First-principles data

When Co(CH3C(O)CC(CH3)O)(acac) adsorbed on Co/Si-terminated CoSi2(110) (acac: acetylacetonate) is calculated with rev-vdW-DF2, the d(Co_ads–Si_surf), shortest is 2.16 Å, the shortest Co-Co bond length at the adsorbate/surface interface is 2.37 Å, the d(C_ads–Co_surf), shortest is 2.00 Å, the d(C_ads–Si_surf), shortest is 1.92 Å, the d(O_ads–Si_surf), shortest is 1.69 Å and the d_max(Co-C) within the adsorbate is 2.29 Å.